V2Mo2O11 (space group P1, No. 1) was studied in r2SCAN+rVV10, where its magnetization M equals 0.00 Bohr magnetons per atom.
HoHg3 (space group P63/mmc, No. 194) was studied in r2SCAN (remark: 4f moments left out), where its magnetization M equals 0.00 Bohr magnetons per atom.
Within PBEsol, Hf2N (dihafnium nitride) (space group P-3m1, No. 164) is found to have a magnetization M of 0.00 Bohr magnetons per atom.
Within r2SCAN+rVV10, NaBi3 (space group P4/mmm, No. 123) is found to have a magnetization M of 0.00 Bohr magnetons per atom.
Within r2SCAN+U, W2O3(PO4)2 (space group R-3m) is found to have a magnetization M of 0.00 Bohr magnetons per atom.
Within r2SCAN, GdCoO3 (space group R-3c, No. 167) is found to have a magnetization M of 0.00 Bohr magnetons per atom.
Within r2SCAN, In2SbN (space group Pna21, No. 33) is found to have a magnetization M of 0.00 Bohr magnetons per atom.
ordered Mg0.25Zn0.75Se (space group P-43m, No. 215) was studied in r2SCAN, where its magnetization M equals 0.00 Bohr magnetons per atom.
Within PBEsol, Ta4O (space group C2/m, No. 12) is found to have a magnetization M of 0.00 Bohr magnetons per atom.
In5SnTe6 (space group P-3m1, No. 164) was studied in vdW-DF-cx, where its magnetization M equals 0.00 Bohr magnetons per atom.
Within r2SCAN, TiCo4In11 (space group P2/m, No. 10) (remark: the magnetic order is undecided) is found to have a magnetization M of 0.00 Bohr magnetons per atom.
Sr3PbTe4 (space group R-3m) was studied in r2SCAN+rVV10, where its magnetization M equals 0.00 Bohr magnetons per atom.
Al6WO12 (space group P-1, No. 2) was studied in HSE06, where its magnetization M equals 0.00 Bohr magnetons per atom.
Within r2SCAN, La3Be2P4N11 (space group P4bm, No. 100) is found to have a magnetization M of 0.00 Bohr magnetons per atom.
Zn2AsP (space group Pca21) was studied in r2SCAN+rVV10, where its magnetization M equals 0.00 Bohr magnetons per atom.
Within r2SCAN+rVV10, HfRhBi (space group P63mc) is found to have a magnetization M of 0.00 Bohr magnetons per atom.